[r²SCAN] Cu4SiGeS4Te2 (space group No. 8): volumetric mass density = 4.986 g/cm^3, mean nearest-neighbour distance = 2.281 Å, cell parameter a = 6.781 Å, unit cell dimension b = 11.35 Å, unit-cell edge length c = 6.781 Å, conventional-cell β = 109.6 degrees